Calculated properties

Compound & Functional & Remark & Result \\
\hline
reaction NbCp(CO)* → Nb(Cp)* + CO* on Si-terminated NbSi2(10-12) & harmonic transition-state theory on optB88-vdW//rev-vdW-DF2 & the same calculation in rev-vdW-DF2 missed its lab check on barriers; the surface itself rearranges; no saddle, as the path falls straight to the products & log10 of the forward rate coefficient in s⁻¹ at 200 °C 9.7; log10 of the forward rate coefficient in s⁻¹ at 300 °C 10.4; log10 of the forward rate coefficient in s⁻¹ at 400 °C 10.9 \\
elementary step Co(CO)(NO)* → Co(CO)* + NO* on CoSi(100) with mixed Co/Si termination & harmonic transition-state theory on rev-vdW-DF2 & this method missed its lab check on barriers; an earlier saddle may be higher & log10 of the forward rate coefficient in s⁻¹ at 200 °C 4.9; log10 of the forward rate coefficient in s⁻¹ at 300 °C 6.3; log10 of the forward rate coefficient in s⁻¹ at 400 °C 7.3; log10 of the reverse rate coefficient in s⁻¹ per surface site at 300 °C, for unit coverages of the reacting species 10.5 \\
SiHOC(CF₃)(CHC(CF₃)(O))* → SiOC(CF₃)(CHC(CF₃)(O))* + H* on Ru(0001) & harmonic transition-state theory on RPBE//rev-vdW-DF2 & - & log10 of the forward rate coefficient in s⁻¹ at 200 °C 12.3; log10 of the forward rate coefficient in s⁻¹ at 300 °C 12.5; log10 of the forward rate coefficient in s⁻¹ at 400 °C 12.6; log10 of the reverse rate coefficient in s⁻¹ per surface site at 300 °C, for unit coverages of the reacting species 10.2 \\
elementary step CHCCHCHC* + * → CCHCHC* + CH* on W(110) & harmonic transition-state theory on rev-vdW-DF2 & this method missed its lab check on barriers & log10 of the forward rate coefficient in s⁻¹ at 200 °C 4.2; log10 of the forward rate coefficient in s⁻¹ at 300 °C 5.8; log10 of the forward rate coefficient in s⁻¹ at 400 °C 7.0; log10 of the reverse rate coefficient in s⁻¹ per surface site at 300 °C, for unit coverages of the reacting species 1.7 \\
the reaction CH2NH* → CH2* + NH* on Si-terminated tetragonal WSi2(112) & harmonic transition-state theory on optB88-vdW//rev-vdW-DF2 & the same calculation in rev-vdW-DF2 missed its lab check on barriers & log10 of the forward rate coefficient in s⁻¹ at 200 °C 0.2; log10 of the forward rate coefficient in s⁻¹ at 300 °C 2.5; log10 of the forward rate coefficient in s⁻¹ at 400 °C 4.1; log₁₀ of the surface reaction probability per collision from the gas phase at 300 °C -0.1 \\
the reaction SiFN(CH3)2* → N(CH3)2* + SiF* on Si-terminated PtSi(011) (axes b < a < c) & harmonic transition-state theory on RPBE//rev-vdW-DF2 & - & log10 of the forward rate coefficient in s⁻¹ at 200 °C 9.0; log10 of the forward rate coefficient in s⁻¹ at 300 °C 9.8; log10 of the forward rate coefficient in s⁻¹ at 400 °C 10.3; log10 of the reverse rate coefficient in s⁻¹ per surface site at 300 °C, for unit coverages of the reacting species 5.3 \\
RhCl* → Rh* + Cl* on Rh(111) & harmonic transition-state theory on RPBE//rev-vdW-DF2 & - & log10 of the forward rate coefficient in s⁻¹ at 200 °C 9.2; log10 of the forward rate coefficient in s⁻¹ at 300 °C 9.7; log10 of the forward rate coefficient in s⁻¹ at 400 °C 10.2; log10 of the reverse rate coefficient in s⁻¹ per surface site at 300 °C, for unit coverages of the reacting species 10.7 \\
the reaction MoOI* → MoO* + I* on Si-terminated hexagonal MoSi2(10-11) & harmonic transition-state theory on optB88-vdW//rev-vdW-DF2 & the same calculation in rev-vdW-DF2 missed its lab check on barriers & log10 of the forward rate coefficient in s⁻¹ at 200 °C 3.2; log10 of the forward rate coefficient in s⁻¹ at 300 °C 4.8; log10 of the forward rate coefficient in s⁻¹ at 400 °C 5.9 \\